With r2SCAN, we obtain for orthorhombic Cs2LuAlO4 [Pca2_1] a ΔE_f of -2.8 eV atom⁻¹.